## WRu3 (space group Pmmn)
HSE06 results
remark: doubtful: it includes the strain energy of another functional's geometry
ΔE (vs. P63/mmc phase): 22.68 meV atom⁻¹

## Sc2GeTe (space group R-3m)
HSE06 results
remark: doubtful: it includes the strain energy of another functional's geometry
ΔE (vs. P63/mmc phase): 23.41 meV atom⁻¹

## SrPtAs (space group P-6m2)
HSE06 results
remark: doubtful: it includes the strain energy of another functional's geometry
ΔE (vs. P63/mmc phase): -7.29 meV atom⁻¹

## Ti2InN (space group R3m)
LDA results
remark: doubtful: it includes the strain energy of another functional's geometry
ΔE (vs. P63/mmc phase): 25.41 meV atom⁻¹

## AgAlO2 (space group I-42d)
PET-MAD-S 1.6 (machine-learned potential) results
ΔE (vs. P63/mmc phase): 79.55 meV atom⁻¹

## BaO (space group P63/m)
LDA results
ΔE (vs. P63/mmc phase): 179.8 meV atom⁻¹

## AuSn (space group Cmcm)
LDA (VWN) results
remark: doubtful: it includes the strain energy of another functional's geometry
ΔE (vs. P63/mmc phase): 41.96 meV atom⁻¹

## ordered ScTe0.5Se0.5 (space group P-6m2)
RPA@r2SCAN results
ΔE (vs. P63/mmc phase): 74.69 meV atom⁻¹

## Mg3BN3 (space group P4/mmm)
r2SCAN results
ΔE (vs. P63/mmc phase): 49.29 meV atom⁻¹

## Rh3Sn (space group Pm-3m)
rev-vdW-DF2 results
remark: doubtful: it includes the strain energy of another functional's geometry
ΔE (vs. P63/mmc phase): 32.84 meV atom⁻¹

## Ti2CAs (space group R3m)
RPA@r2SCAN results
ΔE (vs. P63/mmc phase): 58.48 meV atom⁻¹

## Ti2GaN (space group R-3m)
WC results
remark: doubtful: it includes the strain energy of another functional's geometry
ΔE (vs. P63/mmc phase): 48.42 meV atom⁻¹

## Hf2N2Se (space group Immm)
WC results
remark: doubtful: it includes the strain energy of another functional's geometry
ΔE (vs. P63/mmc phase): 71.20 meV atom⁻¹

## LaAl3 (space group Pm-3m)
HSE06 results
remark: doubtful: it includes the strain energy of another functional's geometry
ΔE (vs. P63/mmc phase): 164.2 meV atom⁻¹

## γ-GaSe
r2SCAN+rVV10 results
remark: doubtful: it includes the strain energy of another functional's geometry
ΔE (vs. P63/mmc phase): -0.42 meV atom⁻¹

## MgCN2 (space group I-42d)
r2SCAN results
ΔE (vs. P63/mmc phase): 92.94 meV atom⁻¹